DFT results

crystal, space group, system, theory, remark, result
amorphous Ta2O5 surface with an OH density of 4.7 nm⁻², -, "reaction Ru(acac)3 → Ru(acac)2* + acac* (Ru(acac)3 = tris(acetylacetonato)ruthenium), 1.27 nm² cell, gas at 10 Pa", transition-state theory on r2SCAN+rVV10, this method missed its lab check on sticking probabilities; a lower path may exist; crowded by its periodic images; one patch of a glass that a learned potential made; other bonds change too; the saddle may be that of another motion; the slab has a lower form; with estimated vibrations, "log10 of the first-order pre-exponential factor for reaction of the adsorbed species in s⁻¹ at 250 °C 13.6; log10 of the first-order rate constant for reaction of the adsorbed species, in s⁻¹, at 250 °C -10.4"
"rearranged form of amorphous Si3N4 with F and NH, after replacing 5.2 N per nm² by 3 F each", -, 1.16 nm² cell, HSE06//r2SCAN+rVV10, "a rebuilt layer, which a real surface needn't reach; one patch of a glass that a learned potential made", "valence band maximum of the slab's upper half relative to vacuum -8.73 eV; lowest unoccupied state in the upper half of the slab, referenced to the vacuum level -2.61 eV"
dipolar dissociation (DD) channel e⁻ + CF2ClBr → Cl⁻ + [CF2Br]⁺ + e⁻ (gas phase), -, -, B2GP-PLYP-D3(BJ)//ωB97X-D3(BJ), not checked against measurements, "Eth (thermochemical, 0 K) 8.16 eV"
decomposition of adsorbed CH3 to adsorbed CH2 and adsorbed H on silicon-terminated TiSi(210) (indexed with b < c < a), -, -, harmonic transition-state theory on rev-vdW-DF2, this method missed its lab check on barriers, decadic logarithm of the forward rate coefficient in s⁻¹ at 200 °C 5.4; decadic logarithm of the forward rate coefficient in s⁻¹ at 300 °C 6.8; decadic logarithm of the forward rate coefficient in s⁻¹ at 400 °C 7.7; log10 of the reverse reaction rate per site in s⁻¹ at unit coverages and 300 °C 5.6
reaction RhF6(g) + (CH3)3CNH2(g) → Rh(s) + CH3CCH(g) + HCN(g) + 6 HF(g), -, -, optB88-vdW//rev-vdW-DF2, "this method missed its lab check, putting depositions too far uphill", reaction energy without zero-point or thermal corrections -1.67 eV; Gibbs free energy change at 200 °C for gaseous reactants and products each at 1 bar -6.36 eV; Gibbs free energy change at 300 °C for gaseous reactants and products each at 1 bar -7.25 eV; Gibbs free energy change at 400 °C for gaseous reactants and products each at 1 bar -8.14 eV
amorphous HfO2 surface with an OH density of 6.7 nm⁻², -, "inhibitor layer of diethyl sulfide (bound by Et2S → Et2S*), 1.19 nm² cell", r2SCAN+rVV10, this method missed its lab check on layers' densities and losses; one patch of a glass that a learned potential made; this layer may not form, "saturation density of molecules, until sites are exhausted or further molecules bind over 0.5 eV more weakly than the first 2.5 molecules per nm²"
S_Ni at the Σ3 (111)[1-10] STGB in fluorite-structured NiSi2, -, one solute atom per 0.88 nm², GGA-PBEsol, not checked against measurements; the solute relaxes over 1 Å off that site, energy of the solute at its most stable segregation site minus that on a substitutional site in bulk NiSi2 -2.40 eV
p(2×2) asymmetric-dimer reconstruction of clean Si(100), -, "N atom (in C2H6N; bonded to 2 C, and to Si of the surface) of reacted Sn(NMe2)4 (split into C6H18N3Sn (on Si) and C2H6N (on Si)), coverage 0.85 per nm²", r2SCAN ΔSCF on r2SCAN+rVV10 geometries, "its lab check passed, but had no case like this; other products may be lower", "N 1s binding energy (referenced to the vacuum level of the adsorbate-free surface, calibrated to one measured line) 403.50 eV"
diamond (C), -, "O_i center, neutral", r2SCAN + T-matrix, "not checked against measurements; rough, as an atom is too loosely held to be harmonic", ν_res for phonon scattering 3.6 THz
HfZrO4, Pc, "F on O's site next to interstitial H, polar orthorhombic phase, Hf and Zr in alternate (001) planes, charge -1, spin 1/2, on the O site with 1 Hf and 2 Zr at a mean 2.11 Å, about C1 symmetry, nucleus: Zr with 6 O at 2.12 to 2.48 Å, 1 F at 2.15 Å and 1 H at 2.16 Å, with the most spin", DD-PBE0 on HSE06 geometries, "hardly checked against measurements for such a metal; this charge is never the stable one; the orbital term is left out, and may be large; the isotropic part lacks core polarization", "b(⁹¹Zr) (axial hf coupling, A∥ = a + 2b) -11.8 MHz"
alpha-Al2O3, R-3c, "Cu on Al's site, charge 0, spin 1, about C3 symmetry, nucleus: Cu with 6 O at 1.93 to 2.00 Å, part of the defect and with the most spin", HSE, "transition-metal guests' couplings missed their lab check; the orbital term is left out, and may be large", dipolar ⁶³Cu hyperfine coupling A_dip (A∥ = A_iso + 2A_dip) -4.96 MHz
"methylated a-SiO2 slab modeling SiOCH, bearing 2.8 Si-CH3 groups and 1.4 OH groups per nm²", -, "reaction [C2H3O2]* + CoCp2 → C5H5* + [C2H3O2]Co(C5H5) (CoCp2 = bis(cyclopentadienyl)cobalt) at a full inhibitor layer of acetic acid (bound by AcOH + OH* → C2H3O2* + H2O; 0.7 per nm²), 1.45 nm² cell, gas at 10 Pa", transition-state theory on HSE06-D3(BJ)//r2SCAN+rVV10, "not checked against measurements; a higher saddle may lie on the way; from a constrained structure, not a true saddle; its electronic state is in doubt; one patch of a glass that a learned potential made; the by-product is still bonded; the slab may have a lower form; with estimated vibrations", "log10 of the net turnover frequency in s⁻¹ at 150 °C, neglecting competing reactions -19.9; log10 of the net turnover frequency in s⁻¹ at 250 °C, neglecting competing reactions -16.1; log10 of the net turnover frequency in s⁻¹ at 350 °C, neglecting competing reactions -13.5"
CuCl2 surface with (001) orientation, -, "reaction Cu* + TMEDA(g) → Cu(TMEDA)* (TMEDA = tetramethylethylenediamine) at a top Cu atom (originally bonded to 4 Cl), 1.67 nm² cell", rev-vdW-DF2//r2SCAN+rVV10, not checked against measurements; a lower magnetic state may exist; a state may be metastable; its electronic state is in doubt, ligand uptake energy (negative = exothermic) -1.22 eV
an isolated pair of neutral V and Co atoms, -, "lowest electronic state found, head-on collision, by centre-of-mass energy", scalar-relativistic ωB97M-V, not checked against measurements, distance of closest approach r0 at E = 1000 eV 0.511 Å; distance of closest approach r0 at E = 3000 eV 0.3496 Å
gas-phase ligand exchange Ir(MeCp)(chd) + Al(CH3)3 → Ir(CH3)(chd) + Al(MeCp)(CH3)2, -, "chd: 1,3-cyclohexadiene", ωB97M-V//ωB97X-D3(BJ), not checked against measurements, ΔH of reaction at 298 K 185.0 kJ mol⁻¹; ΔG of reaction at 100 °C and 1 bar 178.3 kJ mol⁻¹; ΔG of reaction at 200 °C and 1 bar 176.2 kJ mol⁻¹; ΔG of reaction at 300 °C and 1 bar 174.0 kJ mol⁻¹; ΔG of reaction at 400 °C and 1 bar 171.8 kJ mol⁻¹
InP, F-43m, "in tension along [221], other stresses relaxed", r²SCAN, not checked against measurements, engineering strain corresponding to the ideal tensile strength 20 %
Zn lattice-matched in-plane to an Nb(110) substrate, -, -, GGA-PBEsol, the same calculation in r2SCAN+rVV10 missed its lab check on wetting, "layer 1 addition energy per atom, relative to the equilibrium bulk metal (negative: wets) -0.47 eV; differential formation energy per atom of monolayer 2 (reference: unstrained bulk metal) 0.04 eV; differential formation energy per atom of monolayer 3 (reference: unstrained bulk metal) 0.05 eV; surface energy change Δγ at 1 ML, with the film metal referenced to its bulk -1.01 J/m^2; energy released per atom on forming the first monolayer from free gas-phase atoms (positive if exothermic) 2.06 eV; energy per film atom to move the first monolayer from on top of the substrate to just below its top layer 0.88 eV"
"Hf(OEt)4 adsorbed on TiN(111), with a full layer of O in the places of the next N, and H on one O in three", -, "coverage 0.62 per nm², intact", r2SCAN+rVV10, "an idealized termination; at best metastable, as a reacted form is lower in r2SCAN+rVV10", "surface preparation energy (distortion to the adsorption geometry) 0.90 eV; adsorbate preparation energy 1.08 eV; interaction term of the adsorption energy, with adsorbate and surface in their deformed geometries -4.61 eV; change in nonlocal dispersion energy on adsorption -0.87 eV"
single Ir atom on freestanding 1T-ZrS2 monolayer with one S vacancy in the top S layer, -, "where it lands from above, in a periodic sheet of 47 atoms", HSE06+rVV10 on r2SCAN+rVV10 geometries, -, E_HOMO − E_vac (atom side) -6.93 eV; lowest unoccupied molecular orbital (LUMO) energy with respect to the vacuum on the atom's side of the sheet -5.27 eV
La-doped monoclinic Hf0.5Zr0.5O2 (P21/c) with La on 6.25% of cation sites and charge-compensating vacancies on 1.56% of O sites, -, "clamped to the polar phase's (001) plane at 0% biaxial strain, in its own lowest orientation, one quasi-random Hf15Zr15La2O63 cell", r2SCAN+rVV10, not checked against measurements, "average low-frequency dielectric constant at constant strain 19.2; strain-clamped static relative permittivity normal to the film, longest cell axis out of plane and unique twofold axis in plane 16.5; average high-frequency dielectric constant ε∞ 4.75; smallest principal value of εr^S (static) 16.1; intermediate principal static κ at fixed strain 20.5; largest principal static relative permittivity ε^S 21.1"
bixbyite In2O3, -, "O_i center, charge +1, spin 1/2, about C1 symmetry", PBEsol on HSE06 geometries, -, total spin-up minus spin-down population of the In atoms 0.00 electrons; total spin-up minus spin-down population of the O atoms 1.00 electrons
elementary step cyclo[C(CHC)CHCCHCHCH]* → cyclo[C(CHC)CCCHCHCH]* + H* on the Ru(0001) surface, -, -, harmonic transition-state theory on optB88-vdW//rev-vdW-DF2, the same calculation in rev-vdW-DF2 missed its lab check on barriers, decadic logarithm of the forward rate coefficient in s⁻¹ at 200 °C 6.0; decadic logarithm of the forward rate coefficient in s⁻¹ at 300 °C 7.4; decadic logarithm of the forward rate coefficient in s⁻¹ at 400 °C 8.4; log10 of the reverse reaction rate per site in s⁻¹ at unit coverages and 300 °C 7.0
fcc Ir(111)/N/fcc Ir(111) junction with 6.9 N atoms per nm², -, "listed from the bottom up, close-packed rows parallel, the two leads aligned", RPBE, the same calculation in r2SCAN missed its lab check; an idealized interface, minimum work of separation 1.88 J/m^2
the reaction Al(CH3CH(CH2)CH3)2(N(CH3)2)* → Al(CH3CH(CH2)CH3)(N(CH3)2)* + CH3CH(CH2)CH3* on Al-terminated γ-TiAl(110), -, -, harmonic transition-state theory on r2SCAN+rVV10//rev-vdW-DF2, the same calculation in rev-vdW-DF2 missed its lab check on barriers; the slab's lower magnetic state isn't used, decadic logarithm of the forward rate coefficient in s⁻¹ at 200 °C 12.4; decadic logarithm of the forward rate coefficient in s⁻¹ at 300 °C 12.4; decadic logarithm of the forward rate coefficient in s⁻¹ at 400 °C 12.5; log10 of the reverse reaction rate per site in s⁻¹ at unit coverages and 300 °C 8.5; base-10 logarithm of the reactive sticking coefficient at 300 °C 0.0
Si dangling bond with two C back-bonds and one N back-bond near the nitridated SiO2/4H-SiC(11-20) interface, -, "0.6 Å into the 4H-SiC from interface 1, total charge 0, reaction: Si-H + HF → Si-F + H2", HSE, one path at one site in one model; an end point may not be fully relaxed; not checked against measurements, forward activation energy 1.28 eV
the reaction SiH2Br* → SiHBr* + H* on Mo(110), -, -, r2SCAN+rVV10//rev-vdW-DF2, the same calculation in rev-vdW-DF2 missed its lab check, barrier height from the adsorbed reactant to the transition state 0.11 eV
"aqueous conversion of [Cu(C3H4N2)(H2O)4]²⁺ (square pyramidal, doublet, ligand bound by 1 ring N, protonated at ring N) to [Cu(C3H4N2)(H2O)5]²⁺ (octahedral, doublet, ligand bound by 1 ring N, protonated at ring N)", -, "balanced by liquid water; ligand, in any protonation state: imidazole", LC-ωPBE-D3(BJ)/SMD//B3LYP-D4 with no outer waters, not checked against measurements, standard Gibbs energy change at 25 °C 5.8 kJ mol⁻¹
reaction Al(CH3CH(CH2)CH3)2(dmap)* → Al(CH3CH(CH2)CH3)2* + dmap* on Al-terminated θ-CuAl2(001), -, dmap: 1-dimethylamino-2-propoxide, harmonic transition-state theory on rev-vdW-DF2, "this method missed its lab check on barriers; the barrier may be too low, as DFT didn't follow the whole path; DFT didn't follow the whole path", decadic logarithm of the forward rate coefficient in s⁻¹ at 200 °C 4.9; decadic logarithm of the forward rate coefficient in s⁻¹ at 300 °C 6.4; decadic logarithm of the forward rate coefficient in s⁻¹ at 400 °C 7.4; log10 of the reverse reaction rate per site in s⁻¹ at unit coverages and 300 °C 5.4; base-10 logarithm of the reactive sticking coefficient at 300 °C 0.0
CeO2, Fm-3m, "fluorite-type structure, in tension along [110], other stresses relaxed", r²SCAN, -, true stress in tension at 1% strain 1.67 GPa; true stress in tension at 2.5% strain 3.94 GPa; true stress in tension at 5% strain 7.19 GPa; true stress in tension at 7.5% strain 9.99 GPa; true stress in tension at 10% strain 12.3 GPa; true stress in tension at 12.5% strain 14.2 GPa
BaTiO3, P4mm, "tetragonal perovskite structure, in tension along [100], other stresses relaxed", GGA-PBEsol, "in r2SCAN the structure is unstable, or nearly so, even before it's strained", true stress in tension at 30% strain 21.2 GPa
gas-phase Br atom loss from CaBr⁺ to form Ca⁺, -, -, ωB97M-V//ωB97X-D3(BJ), not checked against measurements, ΔE_diss(0 K) 3.61 eV
gas-phase reaction InCl2(NHiPr) → InHCl2 + HN=CMe2, -, -, PBE0-D3(BJ), -, absolute value of the TS imaginary frequency 870 cm-1; d(C-H) of the breaking bond in the transition state 1.610 Å; d(In-N) of the breaking bond in the transition state 2.160 Å; TS In-H bond distance (bond being made) 1.898 Å